[r²SCAN+rVV10 with HSE06 band edges] RuO2(100)/cubic ZrO2(111) (remark: this method failed a lab check: a barrier's change between two metals on one substrate): electron barrier = 2.82 eV, hole barrier = 2.18 eV
[r²SCAN with HSE06 band edges] Mg2Er/AlGaN2(0001) metal-semiconductor junction (remark: this method failed its lab check; 4f levels left out): electron barrier = 1.91 eV, hole barrier = 2.27 eV
[r²SCAN with hybrid band edges] Ti0.4Ge0.6O2 on top of GaN (remark: a learned potential made the glass; this method failed a lab check: barrier for electrons): electron barrier = 1.438 eV
[r²SCAN+rVV10 with HSE06 band edges] interface between CuZn(110) and ZrO2(100) (polar orthorhombic hafnia type): electron barrier = 1.23 eV
[r²SCAN+rVV10 with HSE06 band edges] Be(10-10)/CaIr2P2(10-10) (remark: this method failed a lab check: a barrier's change between two metals on one substrate): electron barrier = 0.50 eV, hole barrier = 0.17 eV
[r²SCAN with hybrid band edges] Zr0.6Y0.4O1.8 on top of GaN (remark: a learned potential made the glass; this method failed a lab check: barrier for electrons): electron barrier = 1.385 eV
[r²SCAN with HSE06 band edges] V3Si/AlAs(001) metal-semiconductor junction (remark: this method failed a lab check: a barrier's change between two contacts on one III–V crystal; this method failed a lab check: a barrier's change between two nitrides or other such compounds on Si or Ge): electron barrier = 0.86 eV, hole barrier = 1.14 eV
[r²SCAN+rVV10 with HSE06 band edges] Ru(0001) on Cu2O(111) (cuprite structure): electron barrier = 0.84 eV
[r²SCAN+rVV10 with HSE06 band edges] interface between W(110) and ilmenite-structured MgTiO3(0001): electron barrier = 0.50 eV
[r²SCAN with HSE06 band edges] MnSi/Si(111) metal-semiconductor junction (remark: this method failed its lab check): electron barrier = 0.42 eV, hole barrier = 0.70 eV; vs experiment: MnSi on Si: Schottky barrier for electrons 0.76 eV (n-type Si)
[r²SCAN+rVV10 with HSE06 band edges] Zr3O(0001)/ScAlO3(110) (remark: this method failed a lab check: a barrier's change between two metals on one substrate): electron barrier = 2.04 eV, hole barrier = 4.49 eV
[r²SCAN with HSE06 band edges] VNi3/AlN(000-1) metal-semiconductor junction (remark: this method failed its lab check): electron barrier = 2.46 eV, hole barrier = 3.14 eV
[r²SCAN with HSE06 band edges] AuIn2 on 6H-SiC(000-1) (remark: this method failed its lab check): electron barrier = 2.03 eV, hole barrier = 0.87 eV
[r²SCAN with HSE06 band edges] Er/Si(100) metal-semiconductor junction (remark: 4f levels left out): electron barrier = 0.03 eV, hole barrier = 1.09 eV; vs experiment: Er on Si: Schottky barrier for electrons 0.39 eV (n-type Si, contact is silicide formed by reaction of the metal), Schottky barrier for holes 0.68 eV (p-type)
[r²SCAN with HSE06 band edges] RhGa on F-terminated diamond(111) (remark: this method failed its lab check): electron barrier = 0.84 eV, hole barrier = 4.46 eV
[r²SCAN+rVV10 with HSE06 band edges] YB6(111)/MgPSe3(0001) (remark: this method failed a lab check: a barrier's change between two metals on one substrate): electron barrier = 0.46 eV, hole barrier = 2.54 eV
[r²SCAN with HSE06 band edges] TaSi2/ZnSe(001) metal-semiconductor junction (remark: this method failed a lab check: a barrier's change between two contacts on one III–V crystal; this method failed a lab check: a barrier's change between two nitrides or other such compounds on Si or Ge): electron barrier = 1.11 eV, hole barrier = 1.18 eV
[r²SCAN with HSE06 band edges] IrSn2/InGaP2(001) metal-semiconductor junction (remark: this method failed its lab check): electron barrier = 0.97 eV, hole barrier = 0.76 eV
[r²SCAN with HSE06 band edges] Mo on N-terminated diamond(111) (remark: this method failed its lab check): electron barrier = 3.17 eV, hole barrier = 2.13 eV
[r²SCAN with HSE06 band edges] Dy/β-Ga2O3(001) metal-semiconductor junction (remark: this method failed its lab check; 4f levels left out): electron barrier = -0.06 eV, hole barrier = 4.25 eV
[r²SCAN with HSE06 band edges] Nb3In/AlN(0001) metal-semiconductor junction (remark: this method failed its lab check): electron barrier = 2.47 eV, hole barrier = 3.14 eV
[r²SCAN with HSE06 band edges] V4As3/Ge(110) metal-semiconductor junction (remark: this method failed its lab check): electron barrier = 0.66 eV, hole barrier = -0.01 eV
[r²SCAN+rVV10 with HSE06 band edges] Co2B(110)/PrBr3(11-20) (remark: this method failed a lab check: a barrier's change between two metals on one substrate; 4f levels left out): electron barrier = 0.89 eV, hole barrier = 3.42 eV
[r²SCAN+rVV10 with HSE06 band edges] ErMg(111)/AcBr3(10-10) (remark: this method failed a lab check: a barrier's change between two metals on one substrate; 4f levels left out): electron barrier = 0.44 eV, hole barrier = 4.49 eV
[r²SCAN+rVV10 with HSE06 band edges] Nd(0001)/CaO(100) (remark: this method failed a lab check: a barrier's change between two metals on one substrate; 4f levels left out): electron barrier = 1.05 eV, hole barrier = 4.26 eV
[r²SCAN with HSE06 band edges] ZrAl3/4H-SiC(000-1) metal-semiconductor junction (remark: this method failed its lab check): electron barrier = 2.11 eV, hole barrier = 1.03 eV
[r²SCAN with HSE06 band edges] W2B on InAs(001) (remark: this method failed its lab check): electron barrier = -0.36 eV, hole barrier = 0.61 eV
[r²SCAN with HSE06 band edges] TaPd2 on diamond(110) (remark: this method failed its lab check): electron barrier = 4.22 eV, hole barrier = 1.08 eV
[r²SCAN with HSE06 band edges] Fe3Pt/4H-SiC(0001) metal-semiconductor junction (remark: this method failed its lab check): electron barrier = 1.48 eV, hole barrier = 1.66 eV
[r²SCAN+rVV10 with HSE06 band edges] interface between Ag(001) and B-type pentoxide-structured Ta2O5(111): electron barrier = 0.94 eV
[r²SCAN with HSE06 band edges] ZrC/InAlAs2(001) metal-semiconductor junction (remark: this method failed a lab check: a barrier's change between two contacts on one III–V crystal; this method failed a lab check: a barrier's change between two nitrides or other such compounds on Si or Ge): electron barrier = 0.43 eV, hole barrier = 0.93 eV
[r²SCAN with HSE06 band edges] YGa2 on 3C-SiC(001) (remark: this method failed its lab check): electron barrier = 0.54 eV, hole barrier = 1.68 eV